DFT results

complexation equilibrium [RuF(H2O)5]²⁺ + F⁻ ⇌ [RuF2(H2O)4]⁺ + H2O in water / ωB97M-V/C-PCM//B3LYP-D4 with no outer waters (remark: the same calculation in ωB97M-V/SMD missed its lab check) / log10 of the binding constant at 25 °C 23.2